{"formula": "wurtzite AlN with Gd on 41.7% of the cation sites", "case": "stress-free, one quasi-random Al28Gd20N48 cell, lowest unconstrained path found for polarization reversal in 48 formula units", "xc": "HSE06 on r2SCAN+rVV10 geometries", "remark": "not checked against measurements", "switching barrier [meV per formula unit]": 22.6}
{"formula": "wurtzite AlN with Ca on 25% of the cation sites and Hf on 25% of the cation sites", "case": "stress-free, one quasi-random Al24Ca12Hf12N48 cell, lowest unconstrained path found for polarization reversal in 48 formula units", "xc": "PBEsol", "remark": "not checked against measurements", "switching barrier [meV per formula unit]": 33.2}
{"formula": "polar orthorhombic (Pca21) HfO2 with Sr on 3.12% of the cation sites and compensating vacancies on 1.56% of the O sites", "case": "(001) film at -3% biaxial strain, one quasi-random Hf31SrO63 cell, lowest unconstrained path found for polarization reversal in 32 formula units", "xc": "r2SCAN+rVV10", "remark": "not checked against measurements; the path passes a structure below both polar states", "switching barrier [meV per formula unit]": 31.1}
{"formula": "polar orthorhombic (Pca21) Hf0.5Zr0.5O2 with Mg on 3.12% of the cation sites and compensating vacancies on 1.56% of the O sites", "case": "(001) film at +2% biaxial strain, one quasi-random Zr16Hf15MgO63 cell, uniform polarization reversal with the polar and spacer layers swapping roles", "xc": "LDA", "remark": "not checked against measurements", "switching barrier [meV per formula unit]": 23.7, "energy of the reversed state relative to the start, with the dopants left in place [meV per formula unit]": 13.4, "spontaneous polarization (half the charge switched along c) [μC/cm²]": 47.0}